Computed values

Task: estimate the DFT-PBE result for InAl3Ga2N6 [Cm].
Answer: mass density 4.900 g/cc, average nearest-neighbor distance ⟨d_NN⟩ 1.933 Å, cell length a 11.92 Å, lattice parameter b 3.222 Å, cell parameter along the c axis 7.658 Å and angle between the a and c axes of the conventional cell 104.9 deg

As measured, MgIn2S4 (Fd-3m) has a density of 4.132 g/cm³ (spinel, X-ray density) and a = 10.708 Å (spinel, inverse spinel).
Task: estimate the DFT-PBEsol result for magnesium thioindate [Fd-3m, #227].
Answer: mass density 4.080 g/cc, average nearest-neighbor distance ⟨d_NN⟩ 2.507 Å, cell length a 10.76 Å and mean nearest-neighbour (NN) distance of magnesium for a coordination number of 4 2.464 Å

Q: What does DFT-PBEsol give for Zn3S2Se [Cm, #8]?
A: The mass density is 4.644 g/cc, the average nearest-neighbor distance ⟨d_NN⟩ is 2.336 Å, the cell length a is 6.672 Å, the lattice parameter b is 11.56 Å, the cell parameter along the c axis is 6.674 Å and the angle between the a and c axes of the conventional cell is 109.5 deg.

Q: What does DFT-PBEsol give for YLu2ScO6 [R3, #146]?
A: The mass density is 6.857 g/cc, the average nearest-neighbor distance ⟨d_NN⟩ is 2.142 Å, the cell length a is 5.620 Å, the cell parameter along the c axis is 15.40 Å, the mean nearest-neighbour (NN) distance of scandium for a coordination number of 6 is 2.151 Å and the mean nearest-neighbour (NN) distance of lutetium for a coordination number of 6 is 2.223 Å.

Q: What does DFT-PBE give for Ni4Pt2Si3 [Amm2, #38]?
A: The mass density is 10.25 g/cc, the average nearest-neighbor distance ⟨d_NN⟩ is 2.340 Å, the cell length a is 3.320 Å, the lattice parameter b is 11.06 Å, the cell parameter along the c axis is 6.258 Å and the mean nearest-neighbour (NN) distance of nickel for a coordination number of 4 is 2.416 Å.

Task: estimate the DFT-r2SCAN result for Cd6SeS5 [Cm, #8].
Answer: mass density 4.876 g/cc, average nearest-neighbor distance ⟨d_NN⟩ 2.552 Å, cell length a 7.249 Å, lattice parameter b 12.56 Å, cell parameter along the c axis 7.249 Å and angle between the a and c axes of the conventional cell 109.5 deg

Task: estimate the DFT (LDA) result for Ge2Sb2S5 [Cm].
Answer: mass density 4.620 g/cc, average nearest-neighbor distance ⟨d_NN⟩ 2.539 Å, cell length a 12.07 Å, lattice parameter b 5.371 Å, cell parameter along the c axis 8.524 Å and angle between the a and c axes of the conventional cell 134.4 deg

Task: estimate the DFT-PBEsol result for CsErSe3S [Aem2] (remark: not the ground state).
Answer: mass density 5.781 g/cc, average nearest-neighbor distance ⟨d_NN⟩ 2.617 Å, cell length a 8.891 Å, lattice parameter b 8.579 Å, cell parameter along the c axis 8.574 Å and average Se nearest-neighbor distance 2.348 Å

Q: What does DFT-PBEsol give for Al3InN4 [Pm-3m, #221]?
A: The mass density is 5.444 g/cc, the average nearest-neighbor distance ⟨d_NN⟩ is 2.125 Å, the cell length a is 4.251 Å, the mean nearest-neighbour (NN) distance of aluminum for a coordination number of 6 is 2.125 Å and the mean nearest-neighbour (NN) distance of indium for a coordination number of 6 is 2.125 Å.

Task: estimate the DFT-PBEsol result for ScGa3O6 [R3, #146].
Answer: mass density 5.701 g/cc, average nearest-neighbor distance ⟨d_NN⟩ 1.946 Å, cell length a 5.084 Å, cell parameter along the c axis 13.67 Å, mean nearest-neighbour (NN) distance of scandium for a coordination number of 6 2.108 Å and mean nearest-neighbour (NN) distance of gallium for a coordination number of 6 2.015 Å

Task: estimate the DFT-r2SCAN result for BaSr3Ca2Mo2O12 [P-4m2].
Answer: mass density 5.020 g/cc, average nearest-neighbor distance ⟨d_NN⟩ 2.145 Å, cell length a 5.869 Å, cell parameter along the c axis 8.298 Å, mean nearest-neighbour (NN) distance of barium for a coordination number of 12 2.961 Å and mean nearest-neighbour (NN) distance of strontium for a coordination number of 12 2.932 Å

Task: estimate the rev-vdW-DF2 result for W2Te3Se [P3m1, #156].
Answer: mass density 9.442 g/cc, average nearest-neighbor distance ⟨d_NN⟩ 2.681 Å, cell length a 3.485 Å, cell parameter along the c axis 13.87 Å, mean nearest-neighbour (NN) distance of tellurium for a coordination number of 3 2.736 Å and mean nearest-neighbour (NN) distance of selenium for a coordination number of 3 2.574 Å